When Sr$_{2}$NaO$_{2}$I (space group R-3m) is calculated with SevenNet-l3i5 (machine-learned potential), the atomic volume is 26 A^3/atom. When Ni$_{2}$AgCuIn$_{2}$ (space group P-6m2) is calculated with LDA, the atomic volume is 15 A^3/atom.